DFT results

Q: What does r²SCAN ΔSCF give for the C–C complex (C_i–C_i) in 4H-SiC (4H polytype, charge 0, on the C site with 4 Si at 1.88 to 1.90 Å, atom: C with 2 C at 1.35 to 1.45 Å and 2 Si at 1.75 to 2.16 Å, part of the defect) (remark: such values missed their lab check)?
A: The C 1s BE shift referenced to the mean over C sites in the pristine host is 0.25 eV, the initial-state contribution to the C 1s core-level shift relative to the average over C sites in the perfect crystal is 0.28 eV and the final-state contribution to the C 1s core-level shift relative to the average over C sites in the perfect crystal is -0.03 eV.

Q: What does HSE06 + transition-state theory with r²SCAN prefactors give for oxygen vacancy (V_O) in low-density amorphous InGaZnO4 (ρ = 4.75 g/cm³) (168-atom sample no. 7) (remark: a learned potential made the glass; not checked against measurements)?
A: The log₁₀(D / cm² s⁻¹) in charge state +2 at 100 °C is -25.3, the log₁₀(D / cm² s⁻¹) in charge state +2 at 200 °C is -20.6, the log₁₀(D / cm² s⁻¹) in charge state +2 at 300 °C is -17.5 and the log₁₀(D / cm² s⁻¹) in charge state +2 at 400 °C is -15.4.

Q: What does HSE06 on r²SCAN+rVV10 geometries give for an α-PbO2-type TiO2 supercell (8 formula units) containing 1 Ca_Ti and 2 F_O substitutional defects (lowest arrangement found, stress-free, space group P1) (remark: not checked against measurements; the α-PbO2-type cell's phonons weren't tested)?
A: The calculated energy band gap is 4.40 eV.

Q: What does DD-r²SCAN give for an Au interstitial (Au_i) in α-Al2O3 (net spin 1 μB at charge 0 and 0 μB at charge -1) (remark: one charge is never the lowest (negative U); such values missed their lab check)?
A: The E(q = 0, Req of q = -1) − E(q = 0, Req of q = 0) is 1.85 eV and the E(q = -1, Req of q = 0) − E(q = -1, Req of q = -1) is 1.61 eV.

Task: estimate the rev-vdW-DF2 result for B incorporated at one Ru lattice site in the surface plane of RuAl(110) with mixed Al–Ru termination (B relaxes off the site).
Answer: height of B relative to the top atomic plane of the clean surface -0.48 Å, off-center displacement of B 1.31 Å, minimum B–Ru interatomic distance 2.00 Å, minimum B–Al interatomic distance 2.12 Å, Bader charge on B -0.71 e and max. host atom displacement 0.59 Å

Task: estimate the harmonic transition-state theory on rev-vdW-DF2 result for *Mo(CH2CHCHCH2) + *O → *Mo(CH2CHCCH2) + *OH on Mo(110) (remark: this method missed its lab check on barriers; a bond is so stretched that an adsorbate may be little more than its pieces).
Answer: log10 of the reverse rate coefficient in s⁻¹ per surface site at 300 °C, for unit coverages of the reacting species 6.5

Q: What does HSE06 on r²SCAN+rVV10 geometries give for Ca-doped, O-deficient anatase TiO2 (2 Ca_Ti + 2 V_O in 8 f.u.) (lowest arrangement found, stress-free, space group P-1) (remark: not checked against measurements; the anatase cell is probably only metastable; the anatase cell is partly reconstructed)?
A: The calculated energy band gap is 4.45 eV.

Q: What does a collision-limit estimate on PBE0-D3(BJ) give for the gas-phase reaction Co(C2Me2)(CO)2(NO) → Co(C2Me2)(CO)(NO) + CO (C2Me2: 2-butyne) (remark: not checked against measurements; the functionals disagree widely)?
A: The log10 of the upper-bound first-order rate constant (s⁻¹) in the high-pressure limit at 200 °C is 10.1, the log10 of the upper-bound first-order rate constant (s⁻¹) in the high-pressure limit at 300 °C is 11.3 and the log10 of the upper-bound first-order rate constant (s⁻¹) in the high-pressure limit at 400 °C is 12.2.

Q: What does rev-vdW-DF2 on r²SCAN+rVV10 geometries give for single Ir atom on suspended single-layer GaS with one V_S in the top face (remark: not checked against measurements; the highest hop lies on one face, not in the crossing)?
A: The cross-layer diffusion barrier from the global-minimum site is 5.46 eV.

Q: What does transition-state theory on optB88-vdW//r²SCAN+rVV10 give for the reaction C2H3O2* + H2 → AcOH + H* at a full inhibitor layer of acetic acid (bound by AcOH → C2H3O2* + ½ H2; 7.6 per nm²) on bare Ru(0001) surface (1.57 nm² cell, gas at 10 Pa) (remark: r2SCAN+rVV10 missed its lab check on layers' densities and losses; includes a rearrangement of the surface)?
A: The log10(net TOF / s⁻¹) at 150 °C, without competing reactions is -16.5, the log10(net TOF / s⁻¹) at 250 °C, without competing reactions is -12.9, the log10(net TOF / s⁻¹) at 350 °C, without competing reactions is -10.4 and the log10(net TOF / s⁻¹) at 450 °C, without competing reactions is -8.6.

Q: What does ωB97M-V//ωB97X-D3(BJ) give for the removal of SiH3 from gaseous Te(SiH3)Cl to leave TeCl (remark: not checked against measurements)?
A: The BDE at 0 K is 2.52 eV.

Task: estimate the r²SCAN-D4//ωB97X-D3(BJ) result for gaseous Mo(MeCp)(CO)2(NO) (name: dicarbonyl(methylcyclopentadienyl)(nitrosyl)molybdenum) (remark: not checked against measurements).
Answer: vertical electron affinity 0.29 eV, AEA 0.93 eV and VDE (anion) 1.52 eV